Calculated properties

gas-phase reaction Al(C2H5)Cl2 → AlCl2 + C2H5
functional: PBE0-D3(BJ)
remark: not checked against measurements
ΔH_r(T = 298 K): 310.8 kJ/mol
entropy of reaction at 298 K and 1 bar: 178 J/(mol K)

clean Si-Co-Si trilayer-terminated CoSi2(111), F atom (bonded to Si; one of 2 alike) of intact adsorbed SiF2, areal coverage of 0.91 per square nanometer
functional: r2SCAN+rVV10
r(F-Si): 1.59 angstrom
Δz above the uppermost heavy atom of the adsorbate-free surface: 2.6 angstrom

Ga-Zn-O in the amorphous phase (Ga:Zn at. ratio 5:1), hydroxyl's O at interstitial H (charge +1)
functional: HSE06 on r2SCAN geometries
remark: such values missed their lab check; a learned potential made the glass; some sites include a lasting rearrangement of the glass
¹⁷O C_Q magnitude (mean of 8 sites): 6.17 MHz
minimum magnitude of the ¹⁷O quadrupolar coupling constant C_Q over 8 sites: 4.39 MHz
8-site maximum of the magnitude of C_Q = eQV_zz/h for O-17: 8.03 MHz
1σ dispersion in the magnitude of C_Q (e²qQ/h) for ¹⁷O over 8 sites: 1.12 MHz

IrSi deposition on the Si-terminated (011) face of IrSi (indexed with b < a < c) by thermal ALD with successive exposures to IrH(PF3)4 and Si2H6, doses: 10 Pa for 2 s then 100 Pa for 10 s, with 5 s purges
functional: a mean-field microkinetic model on RPBE//rev-vdW-DF2 (worse than guessing on published processes)
remark: this model missed its lab check; growth from the precursor alone may be false; saturation is unsure, as dense layers rebuild the surface; no growth of IrSi; that may be false, as this functional puts deposition too far uphill
net GPC (Ir, 100 °C): 0.00 atoms/nm²
net GPC (Si, 100 °C): 0.00 atoms/nm²
net GPC (Ir, 200 °C): 0.00 atoms/nm²
net GPC (Si, 200 °C): 0.00 atoms/nm²
net GPC (Ir, 300 °C): 0.00 atoms/nm²
net GPC (Si, 300 °C): 0.00 atoms/nm²

orthorhombic ScRuSi
functional: r2SCAN meta-GGA
remark: not checked against measurements
spin-summed Fermi surface area: 22.5 Å⁻²
mean Fermi velocity v_F: 2.96 ×10⁵ m/s
electronic density of states at the Fermi energy, N(E_F): 0.846 states/(eV atom)

gas-phase dissociative ionization e⁻ + SnCl4(py) → SnCl4 + pyridine⁺ + 2 e⁻, py: pyridine
functional: B2GP-PLYP-D3(BJ)//ωB97X-D3(BJ)
remark: not checked against measurements
thermochemical threshold at 0 K: 9.87 eV

α-cristobalite SiO2(101) surface with 4.9 single silanol groups per nm², C atom (in CH3; bonded to 3 H, and to O of the surface) of reacted CH2 (turned into CH3 (with H from the slab, on O)), areal coverage of 0.61 per square nanometer
functional: r2SCAN on r2SCAN+rVV10 geometries
remark: other products may be lower
ground-state q_Bader(C): 0.50 e
QTAIM charge of C in the presence of the core hole, including the hole's charge: -0.58 e
increase in the adsorbate's Bader electron population with the core hole (an overestimate of the charge transfer): 0.59

the reaction C6H6* → cyclo[CCHCHCHCHCH]* + H* on Mo(110)
functional: harmonic transition-state theory on r2SCAN+rVV10//rev-vdW-DF2
remark: the same calculation in rev-vdW-DF2 missed its lab check on barriers
log10 of the forward rate constant in s⁻¹ at 200 °C: 4.8
log10 of the forward rate constant in s⁻¹ at 300 °C: 6.3
log10 of the forward rate constant in s⁻¹ at 400 °C: 7.4
log₁₀(k_−1/s⁻¹), reverse step, per site with θ = 1 for each reacting adsorbate, T = 300 °C: 6.3
log10 of the reactive sticking probability at 300 °C: 0.0